## α-cristobalite SiO2(101) with 4.9 Q3 silanols per nm², etch step (*NH)(*O)2SiF + HF(g) + HF(g) → (*O)2SiF2···*NH2 + HF(g) (HF adding across the Si-N back bond, with a second HF as the proton's relay; NH in place of one of the site's O neighbours), A = 1.63 nm² per surface cell
r2SCAN+rVV10 results
Bader charge of the reacting Si atom at the transition state: 3.34 e
Bader charge of the reacting N atom at the transition state: -1.76 e